According to DFT (PBEsol), the band of the O-H stretch of weakly hydrogen-bonded OH bonded to Si (the lower in wavenumber of 2 such; 2 modes per cell) at the reacting site before the step O-H* + SiMe3(NMe2) → O-SiMe3* + HNMe2 on (101) surface of α-cristobalite SiO2 with 4.9 Q³ silanols/nm² (simulation cell of 1.6 nm²) (remark: not checked against measurements) has an infrared intensity (per cell, field normal to the surface) of 29 km/mol.